Y3RuAl3Sn2 in P-62m
functional: r²SCAN
interband ε2 (3 eV): 20
interband ε2 (5 eV): 9.1

Cs2HgCl in Cmcm
functional: r2SCAN+rVV10
states at the Fermi level: 0.60 per eV per atom

Ba4MnN4 in P-1
functional: r2SCAN shifted to the HSE06 gap
refractive index at long wavelengths: 3.74
electronic permittivity: 14.0
refractive index at 589 nm: 2.46
birefringence at long wavelengths: 0.614
birefringence at 589 nm: 0.751
onset of direct absorption at 1 per μm: 0.67 eV

AgSb3S6 in P2_1/m
functional: r²SCAN
field gradient Vzz (Ag): -5.93 ×10²¹ V/m²
field gradient's asymmetry (Ag): 0.50

BaVNiP2 in I-4m2
functional: r²SCAN
volume: 19.5 Å³ per atom

C6H6N2O in P2_1/c
functional: HSE06
calculated band gap: 4.72 eV

HfGa3 in Pm-3m
functional: r²SCAN
reflectance (450 nm): 62 %
reflectance (550 nm): 56 %
reflectance (633 nm): 65 %
reflectance (650 nm): 67 %

La5PdZn4 in P4/mmm
functional: r²SCAN
states at the Fermi level: 0.87 per eV per atom